| compound | symmetry | case | theory | result |
|---|---|---|---|---|
| tetragonal TiNbZn<sub>2</sub> | P4/mmm | neutral interstitial hydrogen atom (H<sub>i</sub>), 32-atom supercell | HSE06 | density of states within about 0.4 eV of the Fermi level 0.448 states/eV per atom |
| cubic MnPdNi<sub>4</sub> | F-43m | neutral antisite nickel on the palladium sublattice (Ni<sub>Pd</sub>), 24-atom supercell | optB88-vdW | density of states within about 0.4 eV of the Fermi level 1.487 states/eV per atom; spin polarisation near the Fermi level -21.15 %; net spin moment of the cell 21.07 μB; largest spin moment on one atom 3.596 μB |